Q: What does DFT (PBE) give for WMo (space group Cmmm)?
A: The DOS near E<sub>F</sub> (about ±0.2 eV) is 0.539 states/eV per atom.

Task: estimate the DFT (r2SCAN) result for the (100) rutile-type ruthenium oxide surface (6.7 Å film) (remark: doubtful: it includes the strain energy of another functional's geometry).
Answer: surface energy σ 1.76 J/m2

Q: What does rev-vdW-DF2 give for an isolated sheet of monoclinic Hf<sub>2</sub>S<sub>2</sub>SeTe (space group Pm) (1 layer)?
A: The theoretical band-gap energy is 0.00 eV.

Task: estimate the DFT (PBE) result for hexagonal TiHfSbP (space group P6<sub>3</sub>mc).
Answer: atomic volume 19.4 A^3/atom